C [Fd-3m], Mo on C's site, neutral, 2 unpaired electrons, 1e20 defects/cm³ / PBEsol (partly with r2SCAN force constants) + T-matrix and Boltzmann transport (remark: the same calculation in r2SCAN missed its lab check; leaves out scattering by the defect's spin or reorientation; from a small supercell, whose images affect the defect strongly) / lattice thermal conductivity at 300 K (with only the defect's mass change): 556 W/(m K) / lattice thermal conductivity at 300 K (with only the defect's force-constant change): 668 W/(m K)
wurtzite gallium mononitride [P6₃mc], Mo-on-Ga substitution, charge state +1, 2 unpaired electrons, free-carrier scattering neglected, defect concentration 1 × 10²⁰ cm⁻³, directionally averaged / r2SCAN + T-matrix and Boltzmann transport (remark: this method missed its lab check on dopants that give free carriers; leaves out scattering by the defect's spin or reorientation) / lattice thermal conductivity at 300 K (with only the defect's mass change): 202 W/(m K)
3C-carborundum [F4̄3m], Zr-on-C substitution, neutral, off-site Zr, vacancy–interstitial-like, defect concentration 1×10²⁰ cm⁻³ / r2SCAN + T-matrix and Boltzmann transport (remark: this method missed its lab check; may not be converged in the phonon mesh) / lattice thermal conductivity at 300 K (with only the defect's mass change): 216 W/(m K) / lattice thermal conductivity at 300 K (with only the defect's force-constant change): 186 W/(m K)
diamond cubic elemental silicon, substitutional As, +1 charge state, 1 × 10²⁰ defects per cm³, excluding phonon scattering by free carriers / r2SCAN + T-matrix and Boltzmann transport (remark: this method missed its lab check on dopants that give free carriers) / lattice thermal conductivity at 300 K (with only the defect's mass change): 102 W/(m K) / lattice thermal conductivity at 300 K (with only the defect's force-constant change): 158 W/(m K)
beta-gallia [C2/m], Ti-on-Ga substitution, octahedral Ga site, +1 charge state, free-carrier scattering neglected, defect concentration 1×10²⁰ cm⁻³, directionally averaged / HSE06 (partly with r2SCAN force constants) + T-matrix and Boltzmann transport (remark: the same calculation in r2SCAN missed its lab check on dopants that give free carriers; the defect's scattering is probably a little low; the change in the bonds probably reaches beyond the atoms calculated) / lattice thermal conductivity at 300 K (with only the defect's force-constant change): 15.6 W/(m K)
ZB gallium monoarsenide, O-on-As substitution, neutral, off-center O, 1 unpaired electron, defect concentration 1×10²⁰ cm⁻³ / PBEsol (partly with r2SCAN force constants) + T-matrix and Boltzmann transport (remark: the same calculation in r2SCAN missed its lab check; leaves out scattering by the defect's spin or reorientation; rough, as it relaxed to another structure than r2SCAN's; that move may be an artifact of one k-point) / lattice thermal conductivity at 300 K (free paths limited by boundaries to 20 nm): 4.95 W/(m K) / lattice thermal conductivity at 300 K (free paths limited by boundaries to 100 nm): 9.59 W/(m K) / lattice thermal conductivity at 300 K (free paths limited by boundaries to 1000 nm): 16.6 W/(m K)
rhombohedral ZnInGaO₄ (IGZO) [R3m], Sb-on-Ga substitution, ordered structure, charge state +2, phonon-carrier scattering neglected, defect concentration 1×10²⁰ cm⁻³, directionally averaged / HSE06 (partly with r2SCAN force constants) + T-matrix and Boltzmann transport (remark: the same calculation in r2SCAN missed its lab check on dopants that give free carriers; the defect's scattering is probably a little low; the real, disordered material conducts heat much less well) / lattice thermal conductivity at 300 K (free paths limited by boundaries to 20 nm): 5.23 W/(m K) / lattice thermal conductivity at 300 K (free paths limited by boundaries to 100 nm): 9.22 W/(m K) / lattice thermal conductivity at 300 K (free paths limited by boundaries to 1000 nm): 15.7 W/(m K)
ZB indium monophosphide, Gd-on-In substitution, neutral charge state / HSE06 (partly with r2SCAN force constants) + T-matrix and Boltzmann transport (remark: the same calculation in r2SCAN missed its lab check) / lattice thermal conductivity at 300 K (1e17 defects/cm³): 71.0 W/(m K) / lattice thermal conductivity at 300 K (1e18 defects/cm³): 65.8 W/(m K) / lattice thermal conductivity at 300 K (1e19 defects/cm³): 47.5 W/(m K) / lattice thermal conductivity at 300 K (1e20 defects/cm³): 26.8 W/(m K) / lattice thermal conductivity at 300 K (1e21 defects/cm³): 11.9 W/(m K)
zinc-blende GeSi [F-43m], Sb on Ge's site, ordered model, charge +1, no free-carrier scattering, 1e20 defects/cm³ / PBEsol (partly with r2SCAN force constants) + T-matrix and Boltzmann transport (remark: the same calculation in r2SCAN missed its lab check on dopants that give free carriers; the real, disordered material conducts heat much less well) / lattice thermal conductivity at 300 K (with only the defect's mass change): 71.8 W/(m K) / lattice thermal conductivity at 300 K (with only the defect's force-constant change): 102 W/(m K)
c-boron nitride, F-on-N substitution, neutral charge state / HSE06 (partly with r2SCAN force constants) + T-matrix and Boltzmann transport (remark: the same calculation in r2SCAN missed its lab check; from a small supercell, whose images affect the defect strongly; rough, as a distortion around the defect is nearly unstable) / lattice thermal conductivity at 300 K (1e17 defects/cm³): 900 W/(m K) / lattice thermal conductivity at 300 K (1e18 defects/cm³): 870 W/(m K) / lattice thermal conductivity at 300 K (1e19 defects/cm³): 718 W/(m K) / lattice thermal conductivity at 300 K (1e20 defects/cm³): 339 W/(m K) / lattice thermal conductivity at 300 K (1e21 defects/cm³): 93.0 W/(m K)
wurtzite aluminium nitride, Fe-on-Al substitution, charge state +1, 4 unpaired electrons, free-carrier scattering neglected, defect concentration 1 × 10²⁰ cm⁻³, directionally averaged / PBEsol (partly with r2SCAN force constants) + T-matrix and Boltzmann transport (remark: the same calculation in r2SCAN missed its lab check on dopants that give free carriers; the defect's scattering is probably a little low; leaves out scattering by the defect's spin or reorientation; the force constants are rough; sensitive to a small gap between the defect's levels) / lattice thermal conductivity at 300 K (with only the defect's force-constant change): 148 W/(m K)
α-Al2O3 [R-3c], W on Al's site, neutral, 3 unpaired electrons, 1e20 defects/cm³ / HSE06 (partly with r2SCAN force constants) + T-matrix and Boltzmann transport (remark: the same calculation in r2SCAN missed its lab check; leaves out scattering by the defect's spin or reorientation; may not be converged in the phonon mesh) / lattice thermal conductivity at 300 K (perpendicular to c): 24.4 W/(m K) / lattice thermal conductivity at 300 K (along c): 25.3 W/(m K)